* Nb2AlC MAX phase (space group P63/mmc): r²SCAN density 6.427 g/cc, average distance from each atom to its closest neighbor 2.354 angstrom, lattice parameter along the a axis 3.102 angstrom, unit cell dimension c 13.94 angstrom, mean distance d_avg of the 3 nearest atoms from the Nb site 2.184 angstrom; vs expt.: density 6.34 g/cm³ (polycrystal), a = 3.1, c = 13.8 Å (MAX phase)